Calculated properties

At the rev-vdW-DF2 level, SiCl2SiCl3/IrSi(011) (b < a < c setting, Si-terminated) with 10.2 P/nm² preadsorbed (lateral cell area: 1.57 nm²) (remark: the surface itself rearranges; an adsorbed state may be short-lived) shows a minimum adsorbate–surface Si–P distance of 2.27 Å, a longest chlorine-silicon bond length in the adsorbate of 2.08 Å and a d(Si–Si) in the adsorbate of 2.34 Å.